Calculated properties

Ca-substituted perovskite BaTiO3 (1 Ca on Ba sites per 8 formula units), relaxed to zero stress; DFT (LDA) (remark: not checked against measurements); energy relative to 0.875 perovskite BaTiO3 + 0.125 perovskite CaTiO3: 66.5 meV per formula unit